At the r²SCAN+rVV10 level, the etch step (*Ge)GeF3 + Br2(g) → *GeBr + GeBrF3(g) (Br2 breaking the last Ge-Ge back bond; once the site has reacted with 2 F2) on Ge(110) with every top Ge atom bearing a single F (1.36 nm² cell) shows a bond length of the newly formed Ge–Br bond in the product state of 2.36 Å.